Compound  Symmetry  Theory  Enthalpy of formation [eV atom⁻¹]
CrTa3N4 (chromium tantalum nitride)  R-3m  MACE-MPA-0 (machine-learned potential)  -0.82